Calculated properties

formula & case & functional & remark & d(H–O) of the new bond in the product [Å] & d(S–Si) of the new bond in the product [Å] \\
\hline
methylated a-SiO$_{2}$ (SiOCH model) with 2.8 Si-CH$_{3}$ and 1.4 OH per nm² & reaction EtSH → SEt* + H* (by S-H scission, opening one of the surface's Si-O bonds; EtSH = ethanethiol), supercell area of 1.45 nm² & r2SCAN+rVV10 & one patch of a glass that a learned potential made; the slab may have a lower form & 0.97 & 2.11 \\